DFT results

Q: What does one-shot HSE06 on r2SCAN+rVV10 orbitals and geometries give for a freestanding anatase-phase (I41/amd) TiO2 nanosheet with (112) faces and 4 cation layers (pristine surface) (remark: not checked against measurements; these methods wrongly put other TiO2 phases below rutile)?
A: The energy difference ΔE relative to the bulk tetragonal rutile (P42/mnm) phase is 294.8 meV per cation and the ΔE_bulk of the parent crystal vs. rutile (P42/mnm) is -90.5 meV per cation.